DFT results

At the DFT (PBEsol) level, the (20-1) surface of Ta11RuSi24 in C2 shows a surface energy of 2.31 J m-2.
According to DFT (PBEsol), the (310) surface of BiSc3Te2 in Cmcm has a workfunction of 4.03 eV.
At the r2SCAN meta-GGA level, Sr4CaPd2Sb in I4/mcm (no spin) shows a ΔEf of -0.72 eV/atom.
According to optB86b-vdW, LaSbOSe2 in P4/nmm has an average volume per atom of 24.0 Å^3/atom.
At the band alignment (HSE06, as a correction to r2SCAN+rVV10) level, the (001) face of tetragonal ZrOTe in P4/nmm, No. 129 shows a CBM energy above the H⁺/H₂ level at pH 7 (HSE06) of -0.24 eV, a VBM offset below the O₂/H₂O redox level at pH 7 (HSE06) of 0.18 eV and a min(HER margin, OER margin) at pH = 7 (HSE06, most stable surface) of -0.24 eV.
According to r2SCAN meta-GGA, pyrochlore lutetium stannate has an ε∞ of 4.06, a frequency of the lowest Γ-point optical mode of 52 cm⁻¹ and a highest Γ-point phonon frequency including LO–TO splitting of 764 cm⁻¹.
At the r2SCAN+U level, orthorhombic LiNiSbO₄ in Imma, No. 74 shows a magnetic moment per atom of 0.00 μB per atom.
At the r2SCAN meta-GGA level, La2(SeO3)3 in Pnma shows a magnetic moment per atom of 0.00 μB per atom.
According to r2SCAN meta-GGA, hexagonal yttrium iron aluminum silicide (Y₃FeAl₃Si₂) in P6̄2m, No. 189 has an average volume per atom of 19.1 Å^3/atom.
According to r2SCAN meta-GGA, Fe2Co3Ga in P-3m1 has an elongation of the equilibrium crystal shape of 1, a flatness of the Wulff construction of 1.01, an area-weighted mean surface energy from the Wulff construction of 2.51 J m-2, an energy of formation for a particle 5 nanometres in size of -0.026 eV/atom and a degree of sphericity of the equilibrium crystal habit of 0.96.
According to r2SCAN meta-GGA, orthorhombic bismuth metasilicate in Cmc2₁, No. 36 has a density of 7.82 g/cm^3, a signed distance to the hull of all other phases (positive above) of 11 meV per atom and a cohesive energy of 4.91 eV/atom.
At the r2SCAN meta-GGA level, orthorhombic K-Au-Sn compound KAu₄Sn₆ in Fddd, No. 70 shows a magnetic moment per atom of 0.00 μB per atom.